Calculated properties

| Formula | Space group | Theory | Remark | Result |
|---|---|---|---|---|
| Mg2Ir5ZnB2 | P4/mbm | r2SCAN | - | (ρλ)_max (worst transport axis) 20.8 ×10⁻¹⁶ Ω m² |
| orthorhombic IrMg2Zn | Cmcm | r2SCAN | - | C44 52.6 GPa; C55 31.0 GPa; C66 41.8 GPa |
| hexagonal AuC2InSc4 | P-6m2 | r2SCAN | - | mean Bader atomic volume of scandium 10.8 Å^3; mean Bader atomic volume of gold 28.1 Å^3; mean Bader atomic volume of indium 33.9 Å^3; mean Bader atomic volume of carbon 18.0 Å^3 |
| monoclinic BiGaIr2S6 | P21/m | r2SCAN | - | formation enthalpy -0.57 eV/atom |
| tetragonal AlIn2Sc9 | P4/mmm | r2SCAN | - | site-resolved magnetic moment (In) -0.07 μ_B; site-resolved magnetic moment (Al) -0.06 μ_B |
| tetragonal AlB2Fe5Nb2 | P4/mbm | r2SCAN | - | average volume per atom 10.8 Å^3/atom |
| monoclinic C7H13BCl3NTi | P21 | r2SCAN+rVV10 | - | mean Bader atomic volume of nitrogen 11.2 Å^3; mean Bader atomic volume of hydrogen 7.0 Å^3; mean Bader atomic volume of titanium 9.0 Å^3; mean Bader atomic volume of boron 2.8 Å^3; mean Bader atomic volume of carbon 10.5 Å^3; mean Bader atomic volume of chlorine 32.8 Å^3 |
| tetragonal Ir2LaZn4 | P42/mnm | r2SCAN | - | Im ε_inter at ħω = 0.5 eV 31; Im ε_inter at ħω = 0.75 eV 40; Im ε_inter at ħω = 1 eV 33; Im ε_inter at ħω = 1.25 eV 33; Im ε_inter at ħω = 1.5 eV 30; Im ε_inter at ħω = 2 eV 25 |
| La3Pd3Al | Cmcm | r2SCAN | - | principal component of the electric field gradient at the aluminum site 1.11 ×10²¹ V/m²; quadrupole asymmetry parameter for aluminum 0.42; magnitude of C_Q(Al) 3.92 MHz; highest ν_NQR(Al) 1.14 MHz |
| tetragonal BaMg2SiZn | I4mm | r2SCAN | - | Im ε_inter at ħω = 0.5 eV 15; Im ε_inter at ħω = 0.75 eV 13; Im ε_inter at ħω = 1 eV 7.9; Im ε_inter at ħω = 1.25 eV 14; Im ε_inter at ħω = 1.5 eV 24; Im ε_inter at ħω = 2 eV 22 |
| trigonal Na2Nb2SSe3 | P3m1 | r2SCAN | - | in-plane (ab) hole effective mass 0.83 mₑ; hole effective mass along c 0.57 mₑ |
| orthorhombic Ca2CuMg2 | Ibam | r2SCAN | - | (ρλ)_max (worst transport axis) 21.6 ×10⁻¹⁶ Ω m² |
| tetragonal Co5MgTi4 | P4/mmm | r2SCAN | - | spontaneous magnetization 0.28 T; degree of spin polarisation at the Fermi energy 52 % |
| tetragonal Au4HfZn3 | P4/mmm | r2SCAN | - | bare Drude plasma energy 6.31 eV; smallest eigenvalue of the unscreened plasma frequency tensor 6.14 eV; lowest-energy plasmon 12.33 eV; localized surface plasmon resonance quality factor −ε_1/ε_2 at 633 nm 0.51; solar absorptance of an opaque sample 31 %; VLT (10 nm film) 29 % |
| triclinic C13H8CuN4O6 | P-1 | HSE06 | - | calculated energy gap 2.15 eV |
| rhombohedral CrIn3O6 | R-3 | r2SCAN+U | - | conduction-band density-of-states effective mass 0.25 mₑ; N_C (300 K) 3.1e+18 per cm³; splitting between the lowest CB and the next like-spin CB 1.85 eV; E_CBM(opposite spin) − E_CBM 0.01 eV; hole eff. mass 14 mₑ; m*_DOS,h 15 mₑ |
| orthorhombic Cu2K2Te4Zr | C222 | r2SCAN+rVV10 | - | average volume per atom 29.9 Å^3/atom |
| hexagonal Br9K3Mo2 | P63/m | r2SCAN+U+rVV10 shifted to the HSE06 gap | - | RI (long-wavelength limit) 1.94; ε_∞ 3.75; real refractive index (589 nm) 2.01; optical anisotropy Δn in the long-wavelength limit 0.017; birefringence at 589 nm 0.021; Abbe no. 17 |
| HfMnNi6 | P63/mmc | r2SCAN | - | formation enthalpy -0.29 eV/atom |
| vacancy-ordered double perovskite Cl6Cs2W | Fm-3m | r2SCAN+U+rVV10 | - | mean Bader atomic volume of cesium 35.2 Å^3; mean Bader atomic volume of tungsten 12.8 Å^3; mean Bader atomic volume of chlorine 30.2 Å^3 |
| monoclinic Br12Mg5Sr | C2/m | r2SCAN+rVV10 | - | m*_DOS,h 2.1 mₑ; VB effective density of states at 300 K 7.4e+19 per cm³; energy offset between the first and second valence bands 0.12 eV |
| cubic AuIr5S8 | F-43m | r2SCAN | - | Im ε_inter at ħω = 0.5 eV 24; Im ε_inter at ħω = 0.75 eV 37; Im ε_inter at ħω = 1 eV 24; Im ε_inter at ħω = 1.25 eV 10; Im ε_inter at ħω = 1.5 eV 6.6; Im ε_inter at ħω = 2 eV 11 |
| hexagonal TiVZn6 | P-6m2 | r2SCAN | - | average volume per atom 14.2 Å^3/atom |
| monoclinic BiFMoO4 | C2/m | r2SCAN | - | C46 0.7 GPa |
| monoclinic Nb2RuTe4 | C2/m | r2SCAN | - | C11 160 GPa; C12 55.0 GPa; C13 40.7 GPa; C22 144 GPa; C23 60.9 GPa; C33 189 GPa |
| triclinic CuFe3Mn2O24P6 | P1 | r2SCAN+U | - | VB effective density of states at 300 K 2.1e+20 per cm³; energy separation to the next valence band of the same spin 0.07 eV; energy offset to the valence-band maximum of the other spin channel 0.20 eV |
| tetragonal LiOPuTe | P4/nmm | r2SCAN | - | formation enthalpy -2.24 eV/atom |
| monoclinic KLaO12P4 | P21 | r2SCAN | - | formation enthalpy -2.67 eV/atom |
| orthorhombic Cr2LiNaSe4 | Imma | r2SCAN | - | net magnetic moment μ 0.75 Bohr magnetons per atom |
| Rb2TbDyS4 | P2/m | r2SCAN+rVV10 | 4f levels left out | calculated energy gap 2.58 eV |
| monoclinic ClFeO7Te3 | P21/c | r2SCAN+U+rVV10 | - | Fe 3d orbital occupancy per atom 5.7; occupied Fe 3d band centre relative to the VBM -5.72 eV; Te 5s orbital occupancy per atom 1.4; occupied Te 5s band centre relative to the VBM -8.18 eV; Te 5p orbital occupancy per atom 1.8; occupied Te 5p band centre relative to the VBM -4.40 eV |
| tetragonal CaInNY2 | P4/mmm | r2SCAN | - | nearest-neighbour Y–N distance 2.41 angstrom; nearest-neighbour Ca–N distance 2.42 angstrom; nearest-neighbour Ca–In distance 3.41 angstrom |